{"compound": "ScGa3C3", "space_group": "P-6m2", "system": "(11-20) surface, 8.6 Å film", "method": "DFT-LDA", "ionization potential [eV]": 4.15}
{"compound": "Hg₂MgSeTe₂ (100)", "space_group": "I-4m2, #119", "system": "4.6 Å thick film", "method": "DFT-LDA", "ionization potential [eV]": 5.64}
{"compound": "geikielite (MgTiO3)", "space_group": "R-3", "system": "(0001) surface, 4.6 Å film", "method": "PBE+U", "ionization potential [eV]": 4.94}
{"compound": "InCu₃O₂ (0001)", "space_group": "R-3m, #166", "system": "13.0 Å thick film", "method": "r²SCAN", "ionization potential [eV]": 4.38}
{"compound": "Sn₂S₃Se", "system": "neutral Se-on-S antisite defect (Se_S) (site 1 of 3) in a sheet, 36-atom supercell", "method": "r²SCAN", "ionization potential [eV]": 6.50}
{"compound": "K₄ZnPAs (11-20)", "space_group": "R3m, #160", "system": "11.3 Å thick film", "method": "MS2", "ionization potential [eV]": 2.80}
{"compound": "β-gallium(III) oxide (110)", "space_group": "C2/m, #12", "system": "12.0 Å thick film", "method": "GGA-PBEsol", "remark": "doubtful: the cells may differ in a second way, such as a distortion that only some of them made, so their differences needn't come from the stated change", "ionization potential [eV]": 6.92}
{"compound": "fluorite-type strontium fluoride (111)", "system": "13.3 Å thick film", "method": "GGA-PBE", "ionization potential [eV]": 7.70, "measured": "SrF2 (Fm-3m): ionisation energy 10.96 eV (printed as work function, Fermi energy plus half the gap)"}
{"compound": "anti-PbCl2-type rubidium sulphide (010)", "system": "5.0 Å thick film", "method": "GGA-PBEsol", "ionization potential [eV]": 2.25}
{"compound": "HZO (110)", "space_group": "I4₁/a, #88", "system": "3.6 Å thick film", "method": "HSE03", "ionization potential [eV]": 6.95}
{"compound": "InAl₂As₃ (010)", "space_group": "Imm2, #44", "system": "18.7 Å thick film", "method": "SCAN", "ionization potential [eV]": 5.33}
{"compound": "KNaH₂ (110)", "space_group": "P4/mmm, #123", "system": "10.3 Å thick film", "method": "HSE", "ionization potential [eV]": 4.39}
{"compound": "antimony(III) telluride", "space_group": "R-3m, #166", "system": "2D sheet, 2L", "method": "PBE+D3(BJ)", "ionization potential [eV]": 4.68}
{"compound": "Ga₂AlN₃ (11-20)", "space_group": "P3m1, #156", "system": "9.5 Å thick film", "method": "PBE0@PBE", "ionization potential [eV]": 6.99}
{"compound": "alpha-lithium antimonide (0001)", "system": "16.7 Å thick film", "method": "PBE0@PBE", "ionization potential [eV]": 3.80, "measured": "Li3Sb (α, Na3As type, P63/mmc): ionisation energy 3.9 eV (photoemissive threshold)"}
{"compound": "stannic oxide", "system": "thin (001)-oriented layer, ~8 Å thick, outermost Sn replaced by Hf", "method": "r²SCAN", "ionization potential [eV]": 5.36}